First-principles data

intermediate in the aqueous cleavage of the Si-Cl bond of Si(SiH3)3-Cl (a cluster model of silicon after a halogen's etch) by HF, 1 further explicit water, etchant at 1 mol/L, associative path; at this point: adduct; ωB97M-V/SMD//B3LYP-D4; Si(central)–Cl(leaving) Wiberg index 0.36; IAO charge on the central Si atom 0.40 e; partial charge on the leaving chlorine from intrinsic atomic orbital analysis -0.64 e; Wiberg bond order of the new Si–F bond 0.37